DFT results

* α-cristobalite silica (space group P41212, #92): PBE total energy with respect to the C2/c structure -1.86 meV/atom